{"compound": "bare β-Si3N4(0001)", "system": "Si atom (in H6NSi3; bonded to 2 H and N, and to N of the surface; Si-N 1.76 Å, Si-surface N 1.78 Å; one of 2 alike) of reacted trisilylamine (split into H6NSi3 (on N and Si) and 3 × H (on Si)), coverage 0.67 per nm²", "method": "r2SCAN ΔSCF on r2SCAN+rVV10 geometries", "remark": "not checked against measurements; the surface is metastable, as it has a lower form; other products may be lower", "Si 2p3/2 core-level shift with respect to gaseous SiH₃(NSi₂H₆) (its Si bound to 3 H and N) [eV]": 0.28, "initial-state Si 2p3/2 CLS vs. Si bonded to 3 H and N in gas-phase SiH₃(NSi₂H₆) [eV]": 1.68, "final-state (screening) contribution to the Si 2p3/2 core-level shift relative to Si bonded to 3 H and N in gaseous SiH₃(NSi₂H₆) [eV]": -1.40}
{"compound": "bare Mo(110)", "system": "Si atom (bonded to 3 O and C) of intact adsorbed Si(nPr)(OMe)3, coverage 0.65 per nm²", "method": "RPBE ΔSCF on r2SCAN+rVV10 geometries", "remark": "not checked against measurements; at best metastable, as a reacted form is lower", "core-level Si 2p3/2 binding-energy shift (relative to Si bonded to 3 O and C in gaseous Si(nPr)(OMe)3, after adding the adsorbate-free surface's work function) [eV]": 0.61}
{"compound": "bare Pd(111) slab", "system": "Si atom (in C6H18N3Si; bonded to 3 N, and to 2 Pd of the surface) of reacted SiH(NMe2)3 (split into C6H18N3Si (on Pd) and H (on Pd)), adsorbed at a surface density of 0.95 × 10¹⁴ per cm²", "method": "r2SCAN ΔSCF on r2SCAN+rVV10 geometries", "remark": "not checked against measurements; other products may be lower", "core-level Si 2p3/2 binding-energy shift (relative to Si bonded to H and 3 N in gaseous SiH(NMe2)3, after adding the adsorbate-free surface's work function) [eV]": -0.03, "initial-state part of the Si 2p3/2 shift (relative to Si bonded to H and 3 N in gaseous SiH(NMe2)3, after adding the adsorbate-free surface's work function) [eV]": 2.65, "final-state (screening) part of the Si 2p3/2 shift (relative to Si bonded to H and 3 N in gaseous SiH(NMe2)3, after adding the adsorbate-free surface's work function) [eV]": -2.68}
{"compound": "hydroxylated monoclinic ZrO2(-111), with 4.5 bridging OH per nm²", "system": "Si atom (bonded to O and 3 C) of intact adsorbed SiMe3(OEt), coverage 0.75 per nm²", "method": "HSE06 ΔSCF on r2SCAN+rVV10 geometries", "remark": "not checked against measurements; a bond of the surface opens", "core-level Si 2p3/2 binding-energy shift (relative to Si bonded to O and 3 C in gaseous SiMe3(OEt)) [eV]": 0.24}